Simulation summary

With LDA, we obtain for TiO₂ in the rutile structure with Y on 2 of the Ti sites and 1 O site left vacant in 8 formula units (lowest arrangement found, (101) film clamped to the lattice of SnO2, space group P1, the ideal rutile cell's axes) (remark: the same calculation in PBEsol on the r2SCAN+rVV10 structure missed its lab check) an electronic dielectric constant along a of 5.40, an ε∞ along b of 5.39 and a clamped-ion dielectric constant in the c direction of 5.99. Calculations on the aqueous oxidation of the Ga-As bond of Ga(OH)2(H2O)-AsH2 (a cluster model of GaAs) by H2O2 (2 further explicit waters, etchant at 1 mol/L, multistep oxidation) with LC-ωPBE-D3(BJ)/SMD//B3LYP-D4 (remark: this method missed its lab check; B3LYP-D4 and ωB97M-V disagree, so the saddle may be misplaced; the metal has fewer neighbors than in many solids, so may react far more easily than its film; the metal may hold too few waters; ωB97M-V's barriers on metals are below measured ones) yield an activation free energy at 25 °C (largest rise from the reactants or any earlier minimum) of 125.4 kJ mol⁻¹ and a log10 of the reaction rate per bond in 1/s from the Eyring equation at 25 °C with 1 M etchant of -9.2. Calculations on a defect pair of As substituting for N and P substituting for N (As_{N}–P_{N}) in wurtzite gallium nitride (space group P6₃mc) (charge +2, C1 symmetry, atom: the defect's P, with 4 Ga and 1 As as neighbours) with r²SCAN yield an Einstein wavenumber ν̃_E in the stiffest direction with the remaining atoms held fixed of 427 cm-1, a single-atom vibrational frequency along the axis of intermediate stiffness with all other atoms frozen of 413 cm-1 and a lowest vibrational wavenumber from the single-atom partial Hessian (all other atoms frozen) of 267 cm-1. Calculations on the reaction NiCp(NO)(g) + 2 SiH4(g) → NiSi2(s) + CpH(g) + 7/2 H2(g) + NO(g) with optB88-vdW//rev-vdW-DF2 (remark: this method missed its lab check, putting depositions too far uphill) yield a reaction energy from total electronic energies of -0.17 eV, a Gibbs free energy change at 200 °C for gaseous reactants and products each at 1 bar of -1.65 eV, a Gibbs free energy change at 300 °C for gaseous reactants and products each at 1 bar of -1.94 eV and a Gibbs free energy change at 400 °C for gaseous reactants and products each at 1 bar of -2.23 eV. Calculations on a 5-layer stack of BN in Ab Bc Cb Ac Cb stacking (sites lettered from the bottom, anions in capitals) with HSE06 on r2SCAN+rVV10 geometries (remark: not checked against measurements) yield a calculated energy band gap of 5.47 eV. With r²SCAN, we obtain for Mo on Al's site at the top of the slip by 1/6[11-2] on (111) in Al (space group Fm-3m) (remark: not checked against measurements; the reference site may not be converged) a segregation energy at the site closest to the fault plane (negative = bound) of 0.102 eV, a ΔE_seg (most favorable site near the fault, negative = segregation favored) of -0.024 eV and a change in fault energy per 1% of sites, estimated for a dilute random solid solution of 5.4 mJ/m². With ωB97X-D3(BJ), we obtain for gaseous GaBr3(NHMe2)⁺ (doublet, cation of: tribromo(dimethylamine)gallium) a maximum Hirshfeld spin population on a single Br atom of 0.50 and a Hirshfeld spin population on the dimethylamine ligand of 0. With r2SCAN-D4/SMD//B3LYP-D4, we obtain for the breaking of the Ge-Si bond in a cluster model of SiGe, Ge(SiH₃)₃-SiH₃, on reaction with F⁻ in the aqueous phase (3 further explicit waters, etchant at 1 mol/L, direct path with no adduct) (remark: this method missed its lab check) a free energy of the pre-reaction complex with respect to the isolated reactants at 25 °C of 34.8 kJ mol⁻¹, a G(TS1) − G(separated reactants) for Ge-F formation and Ge-Si cleavage at 25 °C of 185.3 kJ mol⁻¹, a free energy at 25 °C of the bond-cleaved intermediate with a new group on the centre, relative to the isolated reactants of 180.8 kJ mol⁻¹, a ΔG‡ of TS2 (Ge–O bond making with H transfer, 25 °C) measured from the separated reactants of 178.0 kJ mol⁻¹ and a free energy of the product complex with respect to the isolated reactants at 25 °C of 74.4 kJ mol⁻¹. Calculations on bis(cyclopentadienyl)cobalt adsorbed on a full inhibitor layer of butanethiol (bound by BuSH → C4H9S* + ½ H2; 6.1 per nm²) on bare copper(111) (1.48 nm² cell) with optB88-vdW//r2SCAN+rVV10 (remark: not checked against measurements) yield a non-dissociative adsorption energy (negative if bound) of -0.50 eV. Calculations on N₂ on the hydroxylated (0001) surface of hexagonal La₂O₃ carrying 10.0 OH groups per nm² (coverage 0.83 per nm², intact) with r2SCAN+rVV10 (remark: one of several forms of this termination; the surface is metastable, as it has a lower form) yield a sum of the net atomic Bader charges over the adsorbate of -0.03 e and a change in vacuum level on adsorption of 0.01 eV. Calculations on an ordered monolayer of the thiol C18H38S (R-SH → RS* + H*, R = octadecyl, H* on a surface anion) on bare rutile SnO2(110) (4.66 molecules per nm², 2 per cell) with optB88-vdW on rev-vdW-DF2 geometries (remark: this kind of calculation missed its lab check; sensitive to the slab's thickness; such changes were mostly too negative; the slab's gap closes, so charge may pass between its sides) yield a surface-dipole contribution to the work function change on coating (vacuum-level step, no band bending) of -2.40 eV. Calculations on the gas-phase dissociative ionization e⁻ + SeH(SMe) → SeH⁺ + SMe + 2 e⁻ with r2SCAN-D4//ωB97X-D3(BJ) (remark: not checked against measurements) yield a thermochemical threshold at 0 K of 12.13 eV. Calculations on the reaction AlCl3(g) → AlCl2* + Cl* (dissociative adsorption) at two bonded surface atoms (bare Si and bare Si) on otherwise hydrogen-covered silicon (110) surface (1.25 nm² cell) with r2SCAN+rVV10 (remark: not checked against measurements) yield an energy of the product relative to the separated reactants of -2.11 eV. Calculations on CH₃F adsorbate on Al₃Ti(110), Al-terminated with optB88-vdW//rev-vdW-DF2 (remark: the same calculation in rev-vdW-DF2 missed its lab check) yield a binding energy to the surface (negative if bound) of -0.28 eV and a formation energy w.r.t. CH₄(g) + HF(g) + H₂(g) of 0.80 eV. Calculations on the GaHBr⁺ + Br + 2e⁻ channel in electron ionization of gaseous GaHBr₂ with ωB97M-V//ωB97X-D3(BJ) (remark: not checked against measurements) yield a thermochemical threshold at 0 K of 11.01 eV. Calculations on RhI₂* on Rh(111) with RPBE//rev-vdW-DF2 (remark: the same calculation in rev-vdW-DF2 missed its lab check) yield a formation energy E_f with respect to solid rhodium and gaseous HI and H₂ of -2.13 eV. Calculations on Mo substituting for Al (Mo_{Al}) in zincblende aluminum arsenide (charge +1, 2 unpaired electrons) with GGA-PBEsol yield a d(Mo–As) for the 4 closest As atoms of 2.45 Å and a Mo–As bond-stretching force constant (4 nearest As neighbours) of 8.7 eV/Å². Calculations on the aqueous conversion of [MoO3(C2H4NO2)(H2O)]⁻ (distorted octahedral, singlet, ligand bound by 1 amine N and 1 carboxyl O) to [MoO2(C2H4NO2)(OH)2]⁻ (octahedral, singlet, ligand bound by 1 amine N and 1 carboxyl O) (balanced by liquid water; ligand, in any protonation state: glycinate) with r2SCAN-D4/SMD//B3LYP-D4 with no outer waters (remark: not checked against measurements) yield a ΔG°(25 °C) of 6.4 kJ mol⁻¹. Calculations on a substrate-free HfO₂ film 8 cation layers thick, cut parallel to the (112) plane of the tetragonal P42/nmc crystal (indexed on a 3.6 × 3.6 × 5.2 Å cell, with 3 NH3 taken up on each face per 36 Å² cell) with r2SCAN+rVV10 (remark: not checked against measurements; the film left that phase as it relaxed, and what it became depends on the search) yield a surface excess energy per unit area relative to the parent crystal and gaseous NH₃ at 0 K, averaged over both sides of 0.066 J/m², an energy with respect to the bulk monoclinic (P21/c) phase and isolated NH₃ at 0 K of 146.4 meV per cation and an adsorption energy per NH₃ relative to the bare film (negative if favorable) of -1.530 eV. Calculations on the reaction TiCl3* → TiCl2* + Cl* (further dissociation; following TiCl4 → TiCl3* + Cl*; the grafted Ti is bonded to three Ir of the surface) on clean (111) surface of Ir (1.02 nm² cell) with transition-state theory on rev-vdW-DF2//r2SCAN+rVV10 (remark: not checked against measurements) yield a log10[k(100 °C)/s⁻¹] of 6.9, a log10[k(200 °C)/s⁻¹] of 8.1, a log10[k(300 °C)/s⁻¹] of 8.9 and a log10[k(400 °C)/s⁻¹] of 9.4. Calculations on the aqueous cleavage of the Si-O bond of SiF2-O in the ring SiF2O(SiH2O)4 (a cluster model of SiO2) by OH⁻ (3 further explicit waters, etchant at 1 mol/L, associative path) with LC-ωPBE-D3(BJ)/SMD//B3LYP-D4 (remark: this method missed its lab check) yield an activation free energy at 25 °C (largest rise from the reactants or any earlier minimum) of 65.4 kJ mol⁻¹ and a log10 of the reaction rate per bond in 1/s from the Eyring equation at 25 °C with 1 M etchant of 1.3. With CCSD(T)//ωB97X-D3(BJ), we obtain for Cl⁻ production by DEA to gas-phase HfFCl with HfF as the neutral fragment (remark: not checked against measurements; spin-contaminated) a thermochemical threshold at 0 K of 1.45 eV. With ωB97M-V//ωB97X-D3(BJ), we obtain for gaseous AlH2Me (name: dihydrido(methyl)aluminium) a first vertical ionization energy of 10.54 eV and an adiabatic ionization potential of 9.54 eV. With r²SCAN, we obtain for a Si dangling bond (backed by three O) with added H near the interface of nitrided SiO2 on Si(001) (5.9 Å into the amorphous SiO2 from interface 1) (remark: one site in one model; this method missed its lab check) a silicon-hydrogen bond length, charge state 0 of 1.458 Å, an ωe of the Si-H stretch, charge state 0 of 2377 cm-1, an anharmonic Si–H stretching frequency, charge state 0 of 2323 cm-1, a harmonic Si–²H stretching frequency, charge state 0 of 1711 cm-1 and an anharmonic Si-D stretch wavenumber at charge state 0 of 1682 cm-1. Calculations on the reaction Mo(cht)(CO)3 → C10H7MoO3* + H* (by C-H scission; Mo(cht)(CO)3 = tricarbonyl(cycloheptatriene)molybdenum) at a full inhibitor layer of (dimethylamino)trimethylsilane (bound by SiMe3(NMe2) → SiC5H14N* + ½ H2; 2.0 per nm²) on bare tungsten(110) (1.48 nm² cell, gas at 10 Pa) with transition-state theory on optB88-vdW//r2SCAN+rVV10 (remark: not checked against measurements; assumes that the H is carried off; the inhibitors move aside, over an unknown barrier; with estimated vibrations) yield a log10(r_net / s⁻¹) per site at 150 °C, competing reactions neglected of -12.5, a log10(r_net / s⁻¹) per site at 250 °C, competing reactions neglected of -11.0 and a log10(r_net / s⁻¹) per site at 350 °C, competing reactions neglected of -9.9. With r2SCAN-D4//ωB97X-D3(BJ), we obtain for the gas-phase ion-pair formation e⁻ + Ca(O2CH) → Ca⁺ + O2CH⁻ + e⁻ (remark: not checked against measurements) a thermochemical threshold at 0 K of 7.43 eV. Calculations on a single Pt adatom on Pt(100) with transition-state theory on r2SCAN+rVV10 (remark: this method missed its lab check on barriers; the prefactor is assumed, and may be tenfold off) yield an exchange frequency per pathway with a surface atom at 25 °C of 270000 s⁻¹, an exchange frequency per pathway with a surface atom at 100 °C of 6.6e+06 s⁻¹, an exchange frequency per pathway with a surface atom at 250 °C of 2.5e+08 s⁻¹ and an exchange frequency per pathway with a surface atom at 400 °C of 1.9e+09 s⁻¹. Calculations on the gas-phase abstraction Mo(PhEt)2 + H → Mo(cyclo[C(CHCH3)CHCHCHCHCH])(PhEt) + H2 (PhEt: ethylbenzene) with PW6B95-D3(BJ)//ωB97X-D3(BJ) (remark: the same calculation in ωB97M-V missed its lab check on transition metals' reaction enthalpies) yield a ΔrH(298 K) of -73.7 kJ mol⁻¹. With transition-state theory on ωB97M-V//r2SCAN+rVV10, we obtain for H2 adsorbed on AlN(0001), with NH2 on three in four of the top Al atoms and NH3 on the rest, carrying the product of Mo(CO)6 → Mo(CO)5* + CO (1.00 nm² cell, gas at 10 Pa) (remark: not checked against measurements; the polar slab has an unscreened field) a log10 of the fractional coverage of physisorbed or chemisorbed intact molecules in equilibrium with the gas at 250 °C, not counting reactions of -6.6. Calculations on the reaction SnH4(g) → SnH3* + H* (dissociative adsorption) at neighbouring atoms of two dimers in one row (bare Ge and bare Ge) on clean Si(001)-2×1 (2.36 nm² cell) with r2SCAN+rVV10 (remark: a state with two lone dangling bonds may have a lower, spin-polarized form) yield a ΔZPE of reaction (separated reactants → product) of 0.06 eV. Calculations on gaseous c-C4F8O⁺ (doublet, cation of: octafluorotetrahydrofuran) with ωB97X-D3(BJ) yield a maximum Hirshfeld spin population on a single F atom of 0.10, a lowest Hirshfeld spin population on a single C atom of 0.01, a maximum Hirshfeld spin population on a single C atom of 0.28 and a Hirshfeld spin population on the O atom of 0.12. Calculations on gaseous Mo(CO)5(OH2) (name: aquapentacarbonylmolybdenum) with binary-encounter-Bethe (BEB) theory on Hartree-Fock orbitals with an ωB97M-V threshold (remark: not checked against measurements; its ionization threshold is unsure; Hartree-Fock's electronic state may differ from DFT's) yield a peak electron-impact TICS of 20.9 Å² and an E(σ_max) for electron-impact ionization of 89 eV.